DFT results

Q: What does r2SCAN+rVV10 give for interstitial Cl in cristobalite-like GeSe2 (I-42d)?
A: The Bader charge of the Cl atom (defect charge +1) is -0.51 e and the Bader charge of the Cl atom (defect charge -1) is -0.63 e.

Task: estimate the HSE06-D3//r2SCAN+rVV10 result for HCHO(ads) on Si0.5Ge0.5(100)-(2×1)-H, with two H per dimer, one on each atom (coverage 0.82 per nm², intact) (remark: not checked against measurements; one random arrangement of the alloy; at best metastable, as a reacted form is lower in r2SCAN+rVV10).
Answer: adsorption energy (negative if bound) -0.26 eV

Task: estimate the HSE06 on r2SCAN+rVV10 geometries result for a freestanding (010)-oriented nonpolar Pbcn ZrO2 thin film with a thickness of 2 cation layers (indexed on a 5.0 × 5.6 × 5.2 Å cell, bare) (remark: not checked against measurements; the Pbcn crystal isn't quite a minimum; the film left that phase as it relaxed, and what it became depends on the search; the k-mesh can miss a band edge).
Answer: ionisation energy (mean of both faces) 8.30 eV, electron affinity (mean of both faces) 2.96 eV and calculated band gap (counting any surface states) 5.35 eV

Task: estimate the HSE06 result for the nitrogen-on-oxygen substitutional defect in InGaZnO4 (amorphous) (at an O site originally bonded to Ga at 1.85 Å, Zn at 2.05 Å, In at 2.16 Å, In at 2.55 Å) (remark: a learned potential made the glass; not checked against measurements, and a related check on crystals missed; the RPA puts such levels lower in energy; one site in one model).
Answer: transition level below conduction band (+1/-1) 0.83 eV

Q: What does ωB97M-V/SMD//B3LYP-D4 with 12 explicit outer waters and a learned potential's vibrations give for the aqueous conversion of [Cu(CN)2(H2O)2]⁻ (seesaw, singlet, ligand bound by 2 C) to [Cu(CN)2]⁻ (linear, singlet, ligand bound by 2 C) (balanced by liquid water; ligand, in any protonation state: cyanide) (remark: not checked against measurements; unsure by about 10 kJ/mol)?
A: The standard Gibbs energy change at 25 °C is 7.0 kJ/mol.

Task: estimate the r2SCAN+rVV10 result for a Cl atom (bonded to Si of the surface; Cl-surface Si 2.02 Å; one of 3 alike) of the adsorbed product of the step HfCl3* → HfCl2* + Cl* (earlier: HfCl4 dissociates at its bond to Cl) on clean (0001) surface of β-Si3N4 (coverage 0.67 per nm²) (remark: the surface is metastable, as it has a lower form; the product may have lower forms).
Answer: height above the adsorbate-free surface's top heavy atom 1.6 Å

Q: What does harmonic transition-state theory on optB88-vdW//rev-vdW-DF2 give for decomposition of adsorbed CHNH2 to adsorbed NH2 and adsorbed CH on Co/Si-terminated CoSi(100) (remark: the same calculation in rev-vdW-DF2 missed its lab check on barriers)?
A: The log10 of the forward rate constant in s⁻¹ (200 °C) is 0.7, the log10 of the forward rate constant in s⁻¹ (300 °C) is 3.0, the log10 of the forward rate constant in s⁻¹ (400 °C) is 4.6 and the log10 of the backward rate constant in s⁻¹ (300 °C, per site at unit coverages) is -1.4.

Q: What does r2SCAN-D4//ωB97X-D3(BJ) give for dissociative electron capture by gaseous V(O)H2 to give V(O)H⁻ and atomic hydrogen (remark: not checked against measurements)?
A: The thermochemical threshold energy at 0 K is 1.23 eV.

Task: estimate the r2SCAN+rVV10 with PBEsol's Born charges and ε∞ result for Ruddlesden-Popper Sr2TiO4 with 1 K for Sr and 1 Ta for Ti in 4 formula units (lowest arrangement found, stress-free, space group Pmm2, the ideal Ruddlesden-Popper cell's axes a ≤ b, single domain at 0 K and fixed strain) (remark: this method missed its lab check).
Answer: lowest principal static permittivity 16.6, middle principal static permittivity 79.3 and highest principal static permittivity 81.4

Q: What does transition-state theory on rev-vdW-DF2//r2SCAN+rVV10 give for the reaction [CH3O]* + Ru(dmbd)(CO)3 → [CH3O]Ru(dmbd)(CO)2* + CO (Ru(dmbd)(CO)3 = tricarbonyl(2,3-dimethylbutadiene)ruthenium) at a full inhibitor layer of trimethoxy(propyl)silane (bound by Si(nPr)(OMe)3 → SiC5H13O2* + CH3O*; 1.7 per nm²), less one molecule per cell, on clean (100)-oriented TiN surface (1.78 nm² cell, gas at 10 Pa) (remark: not checked against measurements; from a constrained structure, not a true saddle; its electronic state is in doubt; the constraint may raise the top; with estimated vibrations)?
A: The log10 of the rate constant of the reaction from the adsorbed state in s⁻¹ (250 °C) is -10.7.

Task: estimate the transition-state theory on r2SCAN+rVV10 result for a single Cu adatom at a close-packed step of Ag(100) (remark: this method missed its lab check on barriers).
Answer: rate per path of hopping along the step's foot (25 °C) 150000 s⁻¹, rate per path of hopping along the step's foot (100 °C) 4.7e+06 s⁻¹, rate per path of hopping along the step's foot (250 °C) 2.3e+08 s⁻¹ and rate per path of hopping along the step's foot (400 °C) 2.1e+09 s⁻¹

Task: estimate the r2SCAN result for C_i in 4H-SiC (4H polytype, charge 0, Cs symmetry, local vibrational mode: the 3rd highest of 4, mostly of atoms other than the defect's C) (remark: the ground state's spin is unsure).
Answer: share of the mode's kinetic energy (on a C 1.36 Å from the defect's C) 0.76, share of the mode's kinetic energy (on a nearby Si, the higher in share of 2 such) 0.10 and share of the mode's kinetic energy (on a nearby Si, the lower in share of 2 such) 0.10